Formula; Symmetry; Theory; Result
Ti3Nb2In3; Immm, no. 71; r2SCAN; resistivity–mean free path product along the worst axis 40.6 ×10⁻¹⁶ Ω m²
C9H11BBrF4FeO2Sb; P-1; r2SCAN+rVV10; "abs(CQ) for Br 351 MHz; highest Br NQR frequency 176 MHz"